DFT results

cyclo[C(CH(CH3)2)CH2CH2CH(CH3)CHCH]* → cyclo[C(CH(CH3)2)CH2CH2C(CH3)CHCH]* + H* on Ru(10-15) / harmonic transition-state theory on r2SCAN+rVV10//rev-vdW-DF2 (remark: the same calculation in rev-vdW-DF2 missed its lab check on barriers) / log10 of the forward rate coefficient in s⁻¹ at 200 °C 11.6 / log10 of the forward rate coefficient in s⁻¹ at 300 °C 11.9 / log10 of the forward rate coefficient in s⁻¹ at 400 °C 12.2 / log10(k_rev/s⁻¹) at 300 °C, per site at unit coverages 5.6
conversion of surface-bound Al(CH3)2 and MoF6 into surface-bound Al(CH3)2F and MoF5 on Mo(110) / harmonic transition-state theory on rev-vdW-DF2 (remark: this method missed its lab check on barriers; an adsorbed state has a lower form, perhaps behind a barrier; only an estimate, as no saddle converged) / log10 k_fwd (s⁻¹ per site, unit coverages) at 200 °C 13.0 / log10 k_fwd (s⁻¹ per site, unit coverages) at 300 °C 13.1 / log10 k_fwd (s⁻¹ per site, unit coverages) at 400 °C 13.1